First-principles data

compound, case, functional, remark, passivation reaction energy (negative if exothermic) exchanging atoms with Br2 molecules (Fermi level at mid-gap of 4H-SiC) [eV], "passivation reaction energy (negative if exothermic) from HBr, releasing 1/2 H2 (Fermi level at mid-gap of 4H-SiC) [eV]"
a Si dangling bond (backed by two C and one N) with added Br near the interface of nitrided SiO2 on 4H-SiC(11-20), 0.7 Å into the 4H-SiC from interface 2, HSE06 hybrid DFT, "one site in one model; the site was built around H, so may be tight; a lower structure may be missing; not checked against measurements", -1.58, -1.04